## WS2 (tungsten(IV) sulfide), two-dimensional (2D) nanosheet, bilayer, 180° twist, S on top of S
r2SCAN+rVV10 results
EA: 3.9 eV

## WO2, sheet, two layers, turned 180°, O over a hollow
DFT (LDA) results
EA: 5.3 eV

## GeC (germanium carbide), two-dimensional (2D) nanosheet
rev-vdW-DF2 results
EA: 3.0 eV

## CdBr2, sheet, two layers, parallel, Br over Cd
DFT-HSE06 results
EA: 3.8 eV

## SnS2 (stannic sulfide), two-dimensional (2D) nanosheet, bilayer, 180° twist, S on top of S
PBE+D3(BJ) results
EA: 5.3 eV

## Tl2O, sheet, two layers, parallel, Tl over O
PBEsol+D3(BJ) results
EA: 4.2 eV

## ScSbTe3, two-dimensional (2D) nanosheet, bilayer, 0° twist, Te atop Sb
DFT-HSE06 results
remark: doubtful: the step to a band edge, which was taken from another method's bands, may not hold here
EA: 3.3 eV

## InTe (indium(II) telluride), two-dimensional (2D) nanosheet
RPBE+D3(BJ) results
EA: 3.7 eV

## Zn2PBr, sheet, two layers, parallel, Br over Br
DFT-r2SCAN results
remark: doubtful
EA: 4.0 eV

## WSTe, two-dimensional (2D) nanosheet
r2SCAN+rVV10 results
remark: doubtful
EA: 3.1 eV

## WSe2 (tungsten(IV) selenide), two-dimensional (2D) nanosheet, bilayer, 0° twist, Se atop W
rev-vdW-DF2 results
remark: doubtful
EA: 3.9 eV

## ZrSSe, sheet, two layers, turned 180°, S over S
optB88-vdW results
remark: doubtful
EA: 5.5 eV